DFT results

HSE06 with spin–orbit coupling gives electrons in LaZn2PN4 [I-42m] a thermopower at 600 K for a doping level of 1e+18 cm⁻³ of -444 μV/K, a thermopower at 600 K for a doping level of 1e+19 cm⁻³ of -251 μV/K and a thermopower at 600 K for a doping level of 1e+20 cm⁻³ of -97 μV/K.
r²SCAN with spin–orbit coupling gives electrons as charge carriers in cubic ordered Mg0.75Zn0.25Te [P-43m] a thermopower at 600 K for a doping level of 1e+18 cm⁻³ of -455 μV/K, a thermopower at 600 K for a doping level of 1e+19 cm⁻³ of -262 μV/K and a thermopower at 600 K for a doping level of 1e+20 cm⁻³ of -102 μV/K.